{"compound": "Mg₃Fe₄V₆O₂₄ (magnesium iron vanadium oxide)", "space_group": "P1̄", "system": "(021) slab, terminated by half a layer of O, with O, O, O, O, half a layer of O and O beneath, from the bulk band edges", "method": "HSE06", "electron affinity [eV]": 5.25}
{"compound": "ScGaO₃ (scandium gallium oxide)", "space_group": "P6₃cm", "system": "(101̄0) slab, O-terminated, with ScGaO, O and ScGaO₃ beneath, from the bulk band edges", "method": "r2SCAN", "electron affinity [eV]": 2.46}